First-principles data

Zn2AlTe4 in P-42m, Sn substituting for Al, 1 in 4
functional: HSE06 hybrid DFT
density of states within about 0.4 eV of the Fermi level: 0.482 states/eV per atom

MgCu₆Al in P6̄m2, neutral antisite Mg on the Cu sublattice (site 1 of 2), supercell of 24 atoms
functional: HSE06 hybrid DFT
density of states within about 0.4 eV of the Fermi level: 0.249 states/eV per atom

nickel(II) selenide in R3̄m, Cu incorporated on the Ni sublattice, site fraction 1/14
functional: MGGAC
density of states within about 0.4 eV of the Fermi level: 0.752 states/eV per atom

dihafnium sulfide in P6₃/mmc, Te incorporated on the S sublattice, site fraction 1/8
functional: r2SCAN meta-GGA
density of states within about 0.4 eV of the Fermi level: 0.428 states/eV per atom

Mg₅Ag₆Pb in C2/m
functional: DFT-LDA
density of states within about 0.4 eV of the Fermi level: 0.273 states/eV per atom

Y₆Si₂SbTe₃ in P1̄
functional: DFT-LDA
density of states within about 0.4 eV of the Fermi level: 0.252 states/eV per atom

luzonite (Cu₃AsS₄), Pd incorporated on the Cu sublattice (site 1 of 2), site fraction 1/15
functional: r2SCAN meta-GGA
density of states within about 0.4 eV of the Fermi level: 0.257 states/eV per atom

TaNb in Fd-3m, Ti substituting for Nb, 1 in 16
functional: HSE06 hybrid DFT
density of states within about 0.4 eV of the Fermi level: 1.161 states/eV per atom

Hf2Ta2AlC3 in P63/mmc
functional: DFT-LDA
density of states within about 0.4 eV of the Fermi level: 0.248 states/eV per atom

δ′-niobium mononitride, Co incorporated on the Nb sublattice, site fraction 1/24
functional: DFT (PBEsol)
density of states within about 0.4 eV of the Fermi level: 0.285 states/eV per atom
spin polarisation near the Fermi level: -17.64 %
net spin moment of the cell: 2.18 μB
largest spin moment on one atom: 1.840 μB

α-Sn in Fd-3m, Rh substituting for Sn, 1 in 32
functional: vdW-DF-cx
density of states within about 0.4 eV of the Fermi level: 0.243 states/eV per atom

Pd₅Zn₂Si in Pbam, In incorporated on the Zn sublattice, site fraction 1/8
functional: HSE06 hybrid DFT
density of states within about 0.4 eV of the Fermi level: 0.233 states/eV per atom

aluminium in I4/mmm
functional: HISS
density of states within about 0.4 eV of the Fermi level: 0.321 states/eV per atom

SrAg9Zn3 in C2/m, neutral O interstitial, 26-atom cell
functional: r²SCAN+D4
density of states within about 0.4 eV of the Fermi level: 0.294 states/eV per atom

Hf₃Zr₂C₂N₃ in Cm
functional: TM
density of states within about 0.4 eV of the Fermi level: 0.244 states/eV per atom

AgCu4 in P4/nmm, Co substituting for Cu (site 3 of 4), 12.5% Co
functional: r2SCAN meta-GGA
density of states within about 0.4 eV of the Fermi level: 0.369 states/eV per atom
spin polarisation near the Fermi level: -24.12 %
net spin moment of the cell: 1.828 μB
largest spin moment on one atom: 2.003 μB

BaSrPdAl in R3m, neutral antisite Ba on the Sr sublattice, supercell of 28 atoms
functional: HSE06 hybrid DFT
density of states within about 0.4 eV of the Fermi level: 0.759 states/eV per atom

Sr₃MgO in Pm3̄m, F incorporated on the O sublattice, site fraction 1/8
functional: DFT-LDA
density of states within about 0.4 eV of the Fermi level: 0.688 states/eV per atom

Nb2CSSe, neutral S vacancy in a sheet, 35-atom cell
functional: r2SCAN meta-GGA
density of states within about 0.4 eV of the Fermi level: 0.293 states/eV per atom

Ba₂Mg₃AlGe₄ in P4̄m2, As incorporated on the Ge sublattice (site 1 of 3), dopant: As, 12.5%
functional: HSE06 hybrid DFT
density of states within about 0.4 eV of the Fermi level: 0.160 states/eV per atom

WAlO₄ in Cmmm, Lu incorporated on the W sublattice, site fraction 1/4
functional: SCAN
remark: doubtful: the average over energy may be far from the value at the Fermi level itself, and can even change the other way
density of states within about 0.4 eV of the Fermi level: 0.123 states/eV per atom

Cr3Si-type trimolybdenum silicide, Zn incorporated on the Mo sublattice, site fraction 1/24
functional: DFT (PBEsol)
density of states within about 0.4 eV of the Fermi level: 0.502 states/eV per atom

Ti4MoSi3 in Cmmm, neutral O interstitial, 32-atom cell
functional: HSE06 hybrid DFT
density of states within about 0.4 eV of the Fermi level: 0.538 states/eV per atom

Ir3Rh in P4/mmm, neutral Ir vacancy (next to 12 Ir), 32-atom cell
functional: r2SCAN meta-GGA
density of states within about 0.4 eV of the Fermi level: 1.029 states/eV per atom

Hf₃ZrBi₂As₂ in P3m1, Si incorporated on the As sublattice (next to 6 Hf), site fraction 1/8
functional: DFT (PBEsol)
density of states within about 0.4 eV of the Fermi level: 0.358 states/eV per atom

La2ScZn3Ga4 in C222, Ag substituting for Zn (4-fold site), 1 in 9
functional: DFT (PBEsol)
density of states within about 0.4 eV of the Fermi level: 0.486 states/eV per atom

Ta₅Al₃C in P3̄1m
functional: r²SCAN+SOC
density of states within about 0.4 eV of the Fermi level: 0.365 states/eV per atom

YZrZn in Cmcm
functional: vdW-DF-cx
density of states within about 0.4 eV of the Fermi level: 0.856 states/eV per atom

NbW₅Mo₂ in C2/m, neutral interstitial H atom, supercell of 24 atoms
functional: HSE06 hybrid DFT
density of states within about 0.4 eV of the Fermi level: 0.347 states/eV per atom

Zr₅Sb₄ in P6₃/mcm, P incorporated on the Sb sublattice (8-fold site), site fraction 1/16
functional: vdW-DF2
density of states within about 0.4 eV of the Fermi level: 0.593 states/eV per atom

Bi2Te3-type diindium tritelluride in R3̄m, Ru incorporated on the In sublattice, site fraction 1/14
functional: DFT-LDA
density of states within about 0.4 eV of the Fermi level: 0.364 states/eV per atom

V₃Al in Pm3̄n
functional: BEEF-vdW
density of states within about 0.4 eV of the Fermi level: 1.482 states/eV per atom
spin polarisation near the Fermi level: -4.73 %
largest spin moment on one atom: 0.248 μB